Computed values

| Crystal | Space group | Theory | Result |
|---|---|---|---|
| Bi₅Pt₂Sr₄ | P2/m | r2SCAN+rVV10 | mean Bader charge (Sr) 1.40 e; mean Bader charge (Pt) -1.20 e; mean Bader charge (Bi) -0.64 e |
| Zn₂Pd₄Zr₃ | C2/m | DFT-r2SCAN | mean Bader charge (Zr) 1.66 e; mean Bader charge (Pd) -1.19 e; mean Bader charge (Zn) -0.12 e |
| AlAu₃Ag₂ | Cmmm | DFT-r2SCAN | mean Bader charge (Ag) 0.18 e; mean Bader charge (Au) -0.76 e; mean Bader charge (Al) 1.92 e |
| FeCuFrF₆ | P1 | r2SCAN+U | mean Bader charge (Fr) 0.96 e; mean Bader charge (Cu) 1.45 e; mean Bader charge (Fe) 2.14 e; mean Bader charge (F) -0.76 e |
| Cu₅Ge₂S₇ | Cc | DFT-r2SCAN | mean Bader charge (Cu) 0.58 e; mean Bader charge (Ge) 1.33 e; mean Bader charge (S) -0.79 e |
| C₁₃H₁₀BrNO₂ | P1̄ | r2SCAN+rVV10 | mean Bader charge (C) 0.23 e; mean Bader charge (H) 0.08 e; mean Bader charge (O) -1.17 e; mean Bader charge (N) -1.29 e; mean Bader charge (Br) -0.09 e |
| SnPdRhSrSb | P4/nmm | DFT-r2SCAN | mean Bader charge (Sr) 1.42 e; mean Bader charge (Rh) -1.05 e; mean Bader charge (Pd) -0.56 e; mean Bader charge (Sn) 0.28 e; mean Bader charge (Sb) -0.09 e |
| ordered ZrGe₀.₅Si₀.₅Se | P4̄m2 | DFT-r2SCAN | mean Bader charge (Zr) 1.73 e; mean Bader charge (Ge) -0.72 e; mean Bader charge (Si) -0.53 e; mean Bader charge (Se) -1.10 e |